DFT results

ωB97X-D3(BJ) gives Ta(N(CH3)2)5(g) + CH3(g) → Ta(CH3NCH2)(N(CH3)2)4(g) + CH4(g) a Hirshfeld charge of Ta in the first product of 0.73 e, an interatomic distance R(C-H) of the newly created bond in the second product of 1.10 angstrom, a Mayer bond order of the new C-H bond in the second product of 1.00 and a charge on the carbon centre in the second product by Hirshfeld partitioning of -0.17 e.